First-principles data

hexagonal Rb$_{2}$K$_{3}$AgP$_{2}$ (P6$_{3}$/mmc, no. 194) | r2SCAN+rVV10 | volume: 33.8 Å³ per atom